DFT results

## surface reaction RuF5* → RuF4* + F* on CsCl-type RuSi (110), Ru/Si-terminated, carrying 10.3 F per nm² beforehand, simulation cell of 0.97 nm² in the surface plane
r2SCAN+rVV10//rev-vdW-DF2 results
remark: the same calculation in rev-vdW-DF2 missed its lab check on clean surfaces' barriers; the layer has a lower arrangement that the search missed; the surface itself rearranges; counts from the reactant's rearranged layer; the top may be too high, as its layer is in a higher form than the reactant's; the search may have missed a lower arrangement of the layer; may include a further rebuilding of the surface; the layer is metastable; no saddle was found on the path
gas-referenced peak energy of the proposed pathway relative to that on the bare surface: -0.88 eV